Task: estimate the rSCAN result for orthorhombic ordered Hf0.25Ti0.75Si2 (space group Amm2, no. 38).
Answer: D(E) averaged from about 0.4 eV below to about 0.4 eV above EF 0.262 states/eV per atom

Task: estimate the PBE result for monoclinic ordered W0.5Mo1.5N (space group Cm, no. 8).
Answer: D(E) averaged from about 0.4 eV below to about 0.4 eV above EF 0.617 states/eV per atom

Q: What does PBEsol give for hexagonal LaZn3Si2 (space group P6/mmm, no. 191) (initial structure: P6/mmm)?
A: The D(E) averaged from about 0.4 eV below to about 0.4 eV above EF is 0.436 states/eV per atom.

Task: estimate the r²SCAN+rVV10 result for monoclinic B6N5P (space group Cm, no. 8).
Answer: D(E) averaged from about 0.4 eV below to about 0.4 eV above EF 0.093 states/eV per atom